Calculated properties

When one HF molecule in fluorosilicate glass (SiOF) with 7% F (modelled as Si36F8O68) (at one cell's lowest site, centred 2.51 Å from the nearest atom of the undisturbed glass, closest contact H to F 1.76 Å) is calculated with r²SCAN on r²SCAN+rVV10 geometries (remark: not checked against measurements; the glass is a bond-switching model), the incorporation energy E$_{inc}$ (free-gas reference, negative means bound) is -0.33 eV.
We ran r²SCAN+rVV10 on one H2 molecule in x = 1.75 composition of a-SiOₓ modeled by Si$_{40}$O$_{70}$ (site of lowest insertion energy in one supercell, nearest atom of the unperturbed glass 3.08 Å from its center, tightest contact H–O 2.72 Å) (remark: not checked against measurements; the glass is a bond-switching model) and found that its incorporation energy E$_{inc}$ (free-gas reference, negative means bound) is -0.14 eV and its zero-point energy (ZPE) contribution to the energy of solution is 0.05 eV.
When an extra Na atom in amorphous SiO2 of low density (charge +1, Fermi level at mid-gap, mean over cells' lowest sites) is calculated with DD-PBE0 on r²SCAN geometries (remark: not checked against measurements; the glass is a bond-switching model), the solution energy relative to a free Na atom is -3.39 eV.
When Ge$_{Ti}$ in TiAl$_3$ [No. 139] (rich limits from the elemental reference phases or the onset of spontaneous vacancy formation, neglecting secondary compound phases) is calculated with PBEsol on r²SCAN geometries (remark: not checked against measurements), the dissolution energy of Ge from bulk Ge (Ti-rich) is 2.57 eV and the dissolution energy of Ge from bulk Ge (Al-rich) is 0.96 eV.